First-principles data

Q: What does r²SCAN give for substitutional iron on the manganese site in TiMnO₄ (I4̄m2, tetragonal) (sublattice concentration 1/5)?
A: The total spin magnetic moment of the cell is 16 μ_B and the maximum spin magnetic moment on a single atom is 3.325 μ_B.

Task: estimate the GGA-PBEsol result for a (101̄0)-oriented Sc₂HfB₆ surface (P6/mmm, hexagonal) (9.4 Å thick).
Answer: density of states within about 0.2 eV of the Fermi energy 0.297 states/eV per atom

Q: What does HSE06+D3(BJ) give for neutral sulfur on the nitrogen site (site 2 of 3) in VS₂N₃Br₂ (P1̄, triclinic) (32-atom cell, chemical potentials of the pure elements) (remark: doubtful: it includes the strain energy of another functional's geometry)?
A: The formation enthalpy is -0.57 eV.

Q: What does LDA give for Ba₂Mg₂Au₂Si₃Ge (C2, monoclinic) (remark: doubtful: it includes the strain energy of another functional's geometry)?
A: The mixing enthalpy with respect to I4̄m2 BaMgAuSi₂ and I4̄m2 BaMgAuGe₂ is -1.148 meV atom⁻¹.

Q: What does r²SCAN give for ordered Zn₀.₅Hg₀.₅As₂ (F222, orthorhombic)?
A: The theoretical VBM–CBM gap is 0.00 eV.

Q: What does optB88-vdW give for Nb substituting for Sc (12-fold site) in Sc6Sn2Si (P31m) (1 in 18)?
A: The density of states within about 0.4 eV of the Fermi energy is 1.288 states/eV per atom.

Q: What does r²SCAN give for the neutral tellurium self-interstitial in ordered Sr₀.₈Ca₀.₂Te (I4/mmm, tetragonal) (30-atom cell, chemical potentials of the pure elements)?
A: The formation enthalpy is 1.99 eV.

Task: estimate the r²SCAN result for a neutral H interstitial in CuPbAsS3 (Pmn21) (24-atom cell).
Answer: greatest distance moved by any host atom 0.464 Å

Q: What does TM give for a (001)-oriented WIr₂Al₈ surface (Immm, orthorhombic) (11.0 Å thick) (remark: doubtful: it includes the strain energy of another functional's geometry)?
A: The γ_surf is 2.26 J/m².

Q: What does HSE06 give for neutral nitrogen at an interstitial site in LaCoNi (P6̄m2, hexagonal) (24 atoms per supercell)?
A: The spin polarization ratio near the Fermi energy is -21.06 %, the total spin magnetic moment of the cell is 13.37 μ_B and the maximum spin magnetic moment on a single atom is 2.008 μ_B.

Task: estimate the BLYP result for a (001)-oriented V₂Mo₁₃ surface (P1̄, triclinic) (12.7 Å thick).
Answer: workfunction 2.95 eV

Task: estimate the rev-vdW-DF2 result for AlGaPbBr6 (R3).
Answer: elastic modulus C44 3.72 GPa, highest Gamma-point phonon wavenumber of the calculated cell 380.4 cm⁻¹, mixing enthalpy with respect to R3 Ga₂PbBr₆ and R3 Al₂PbBr₆ -17.48 meV atom⁻¹, VRH Poisson's ratio 0.288 and direction-averaged hole mass mh (harmonic mean) 1.248 m_e

Q: What does r²SCAN give for NaPSe₃ (C2/m, monoclinic)?
A: The E_form is -0.53 eV per atom.

Task: estimate the r2SCAN+rVV10 result for a (100)-oriented Na₄TlI₅ surface (Immm, orthorhombic) (9.1 Å thick).
Answer: electron affinity 1.95 eV

Q: What does vdW-DF2 give for substitutional lead on the bismuth site in Sr₂In₂Bi₂As (C2/m, monoclinic) (sublattice concentration 1/8)?
A: The density of states within about 0.4 eV of the Fermi energy is 0.345 states/eV per atom.

Task: estimate the HSE06@PBE result for YSi₂TaO₈ (I4̄m2, tetragonal).
Answer: theoretical VBM–CBM gap 5.47 eV

Task: estimate the r²SCAN result for Nb₄Ir₅Zn (P4/mmm, tetragonal).
Answer: E_form -0.53 eV per atom

Task: estimate the GGA-PBEsol result for a neutral Sn vacancy (site 2 of 7) in Sn7Ge9 (P3m1) (48-atom cell).
Answer: theoretical energy gap between occupied and unoccupied states 0.000 eV

Q: What does HSE06 give for the (001) surface of thallium metaphosphate (TlPO₃) (P2₁/c, monoclinic) (12.1 Å thick)?
A: The γ_surf is 0.12 J/m².

Task: estimate the r2SCAN+rVV10 result for palmierite-type K₂PbMo₂O₈ (remark: doubtful).
Answer: electron effective mass 1.46 m_e

Task: estimate the PET-OMat-S (machine-learned potential) result for La₆IrCo (R3̄, rhombohedral) (remark: without LO-TO splitting).
Answer: maximum zone-center phonon frequency (no LO-TO splitting) 140 cm⁻¹

Q: What does MACE-MPA-0 (machine-learned potential) give for V₁₄PdIr (Pm3̄m, cubic)?
A: The bulk elastic modulus is 196 GPa.

Task: estimate the SevenNet-l3i5 (machine-learned potential) result for V₃Ru₄Ni (I4/mmm, tetragonal).
Answer: E_form -0.22 eV per atom

Q: What does r²SCAN give for ZnCd3Hg2O6 (Cm)?
A: The highest Gamma-point phonon wavenumber of the calculated cell is 662.2 cm⁻¹.